Calculated properties

## trigonal In3Pt2 (P-3m1), at the r2SCAN equilibrium geometry
HSE06 results
areal ballistic conductance for transport normal to the (0001) plane: 0.314 ×10¹⁵ S/m²
areal ballistic conductance for transport normal to the (10-10) plane: 0.453 ×10¹⁵ S/m²
areal ballistic conductance for transport normal to the (11-20) plane: 0.443 ×10¹⁵ S/m²
areal ballistic conductance for transport normal to the (10-11) plane: 0.420 ×10¹⁵ S/m²

## orthorhombic Hf5P7Pd9 (Amm2), r2SCAN cell and atomic positions, with b > c > a
r²SCAN + SOC results
areal ballistic conductance for transport normal to the (001) plane: 0.142 ×10¹⁵ S/m²
areal ballistic conductance for transport normal to the (100) plane: 0.135 ×10¹⁵ S/m²
areal ballistic conductance for transport normal to the (010) plane: 0.0830 ×10¹⁵ S/m²
areal ballistic conductance for transport normal to the (110) plane: 0.135 ×10¹⁵ S/m²
areal ballistic conductance for transport normal to the (101) plane: 0.150 ×10¹⁵ S/m²
areal ballistic conductance for transport normal to the (011) plane: 0.141 ×10¹⁵ S/m²

## orthorhombic CuSe2 (Pnnm), relaxed using the r2SCAN functional, c the shortest axis and b the longest
r²SCAN + SOC results
areal ballistic conductance for transport normal to the (111) plane: 0.553 ×10¹⁵ S/m²

## Au2Al (Pnma), r2SCAN structure, axes b < a < c
HSE06 results
areal ballistic conductance for transport normal to the (001) plane: 0.386 ×10¹⁵ S/m²
areal ballistic conductance for transport normal to the (100) plane: 0.525 ×10¹⁵ S/m²
areal ballistic conductance for transport normal to the (010) plane: 0.601 ×10¹⁵ S/m²
areal ballistic conductance for transport normal to the (110) plane: 0.573 ×10¹⁵ S/m²
areal ballistic conductance for transport normal to the (101) plane: 0.480 ×10¹⁵ S/m²
areal ballistic conductance for transport normal to the (011) plane: 0.577 ×10¹⁵ S/m²

## L12 In3Y
HSE06 results
remark: not checked against measurements
areal ballistic conductance for transport normal to the (001) plane: 0.667 ×10¹⁵ S/m²
areal ballistic conductance for transport normal to the (110) plane: 0.666 ×10¹⁵ S/m²
areal ballistic conductance for transport normal to the (111) plane: 0.655 ×10¹⁵ S/m²
mean ballistic G/A, averaged over all planes: 0.667 ×10¹⁵ S/m²

## tetragonal AsCdPd5 (P4/mmm), at the r2SCAN equilibrium geometry
PBEsol results
areal ballistic conductance for transport normal to the (001) plane: 0.563 ×10¹⁵ S/m²
areal ballistic conductance for transport normal to the (100) plane: 0.443 ×10¹⁵ S/m²
areal ballistic conductance for transport normal to the (110) plane: 0.488 ×10¹⁵ S/m²
areal ballistic conductance for transport normal to the (101) plane: 0.498 ×10¹⁵ S/m²
areal ballistic conductance for transport normal to the (111) plane: 0.499 ×10¹⁵ S/m²

## hexagonal B2Re
PBEsol results
remark: not checked against measurements
areal ballistic conductance for transport normal to the (0001) plane: 0.919 ×10¹⁵ S/m²
areal ballistic conductance for transport normal to the (10-10) plane: 0.478 ×10¹⁵ S/m²
areal ballistic conductance for transport normal to the (11-20) plane: 0.470 ×10¹⁵ S/m²
areal ballistic conductance for transport normal to the (10-11) plane: 0.589 ×10¹⁵ S/m²
mean ballistic G/A, averaged over all planes: 0.695 ×10¹⁵ S/m²

## ZrSi2-type Ge2Lu, relaxed using the r2SCAN functional, c the shortest axis and b the longest
PBEsol results
areal ballistic conductance for transport normal to the (001) plane: 0.716 ×10¹⁵ S/m²
areal ballistic conductance for transport normal to the (100) plane: 0.611 ×10¹⁵ S/m²
areal ballistic conductance for transport normal to the (010) plane: 0.394 ×10¹⁵ S/m²
areal ballistic conductance for transport normal to the (110) plane: 0.604 ×10¹⁵ S/m²
areal ballistic conductance for transport normal to the (101) plane: 0.641 ×10¹⁵ S/m²
areal ballistic conductance for transport normal to the (011) plane: 0.705 ×10¹⁵ S/m²